BiSbSeTe2 (P21/m, No. 11), (010) biaxial strain, ε = +1.6%; PBE+D3(BJ); energy relative to the unstrained cell: 3.257 meV/atom; mean in-plane stress, positive in tension: 1.003 GPa